{"compound": "vanadium aluminum carbide (V2AlC)", "space_group": "P63/mmc", "system": "one O atom captured by the Al monovacancy, O next to 2 Al and 2 V", "method": "RPBE on rescaled r²SCAN geometries", "remark": "not checked against measurements", "Eb of interstitial O to the vacancy (no ZPE, Eb > 0 for attraction) [eV]": 0.44, "O–vacancy binding energy (relative to interstitial O, positive for attraction, with r2SCAN ZPE correction) [eV]": 0.45}
{"compound": "NH2NH adsorbed on Mo(110) precovered with 1.1 PhMe per nm²", "system": "1.75 nm² cell", "method": "r²SCAN+rVV10//rev-vdW-DF2", "remark": "the same calculation in rev-vdW-DF2 missed its lab check on clean surfaces; the clean surface's cell may differ in width", "ΔE_ads relative to the clean surface (positive = weaker adsorption) [eV]": 0.15}
{"compound": "Cr at the coincidence interface of Cu(111) with Ti-terminated TiN(111)", "system": "one solute atom per 0.66 nm², matched at 4:3 surface cells, rotated by 30°, TiN strained by -2.4% and -2.4%", "method": "r2SCAN", "remark": "this method missed its lab check; an idealized interface, with no sites tried inside the TiN; the conductor would break within itself first", "Rice-Wang ΔW_sep per solute, solute retained on the cleaved TiN surface (< 0 embrittling) [eV]": 0.03, "change in ideal work of separation per unit area on solute segregation, solute remaining on the TiN surface [J/m^2]": 0.01}
{"compound": "cobalt disilicide (CoSi2)", "space_group": "Fm-3m", "system": "randomly distributed Rh_Co substitutional defects, 12.1 per 100 lattice sites, or 36% of the Co sites", "method": "PBEsol", "typical Rh–Rh nearest-neighbor distance [angstrom]": 3.69, "typical interatomic distance from rhodium to the closest cobalt atom [angstrom]": 3.77, "typical interatomic distance from rhodium to the closest silicon atom [angstrom]": 2.40, "typical Co–Co nearest-neighbor distance [angstrom]": 3.74, "typical interatomic distance from cobalt to the closest silicon atom [angstrom]": 2.28, "typical Si–Si nearest-neighbor distance [angstrom]": 2.58}
{"compound": "clean Rh(111)", "system": "band of the C-O stretch of CO bonded to three Rh (one mode per cell) at the reacting site after the step CoCp(CO)2 → Co(C5H5)(CO)* + CO*, 1.0 nm² cell", "method": "PBEsol", "remark": "not checked against measurements; the product may have lower forms", "integrated IR absorption intensity per cell, polarised along the surface normal [km/mol]": 49}
{"compound": "CdTe (F-43m) with N on 1.56% of the Te sites (2.3×10²⁰ cm⁻³)", "system": "periodic array of neutral dopants, at the undoped r2SCAN+rVV10 lattice, no spin-orbit coupling", "method": "r2SCAN", "remark": "not checked against measurements", "valence band maximum relative to the Fermi level in the undoped crystal with the same hole density and a uniform neutralising background [eV]": 0.081}
{"compound": "In-Ga-Zn oxide (amorphous, 5:1:6 metal atomic ratio)", "system": "Zn atom (bonded to 5 O; 3.20 Å from the defect) at an O vacancy with one H 2.7 Å away (charge -1; as H on metal; the missing O was bonded to 2 In and 2 Zn; the metals nearest to the vacant site are In at 1.7 Å, Zn at 1.9 Å, In at 2.0 Å, Zn at 2.7 Å and Ga at 3.6 Å)", "method": "r2SCAN", "remark": "not checked against measurements; a learned potential made the glass; it may ionize in a larger cell; metals trap two of the electrons, and in HSE06 such forms are almost never as stable as charge +1; without the cell's charged background, about 0.2 eV higher per unit of positive charge; with the core hole its sign may differ", "initial-state zinc 1s core-electron binding energy minus its mean value in the film without defects [eV]": 0.12, "ΔEB(Zn 1s, initial state) with respect to the same site in the defect-free cell [eV]": 0.00}
{"compound": "4.6 S-for-O substitutions per nm² on initially bare bixbyite Y2O3(111)", "system": "1.94 nm² cell", "method": "HSE06//r²SCAN+rVV10", "remark": "a rebuilt layer, which a real surface needn't reach", "vacuum-level shift ΔE_vac from the unmodified surface, with the slab-interior potential as reference [eV]": 1.94}